Calculated properties

Q: What does phonons alone in PBEsol, at 300 K give for D019 WIr3?
A: The electron mean free path at 300 K is 7.4 nm.

Task: estimate the phonons alone in PBEsol, at 300 K result for zirconium thallium carbide in P63/mmc.
Answer: electron mean free path at 300 K 15.9 nm